Calculated properties

At the r2SCAN meta-GGA level, V2Si (I4/mcm) shows a calculated E$_{gap}$ of 0.00 eV. At the HSE06 hybrid DFT level, BaZnGa (Imm2, no. 44) (constrained to the SrZnGa lattice) shows a density of electronic states g(E) within roughly 0.2 eV on either side of the Fermi level of 0.369 states/eV per atom. According to SevenNet-l3i5 (machine-learned potential), Li$_2$CaOTe (P4/mmm, no. 123) has a cell volume per atom of 17.9 Å^3/atom. At the revTPSS level, HfZrCo2Zn (Imm2) (remark: doubtful: it includes the strain energy of another functional's geometry) shows a formation enthalpy of -0.34 eV/atom. According to DFT (PBEsol), CaHg$_3$F$_8$ (Pm$\bar{3}$m, no. 221) has a formation enthalpy of -2.04 eV/atom. According to rev-vdW-DF2, La$_5$C (R$\bar{3}$m, no. 166) has a density of electronic states g(E) within roughly 0.2 eV on either side of the Fermi level of 1.153 states/eV per atom. According to HSE06 hybrid DFT, Ga$_2$Se$_3$ (Cm, no. 8) has an average distance d$_{avg}$ from Se to the 2 nearest atoms of 2.415 angstrom. At the MACE-MPA-0 (machine-learned potential) level, MgCdZnS$_3$ (P3m1, no. 156) (-1.2% equibiaxial strain in (0001)) shows a cell volume per atom of 22.8 Å^3/atom.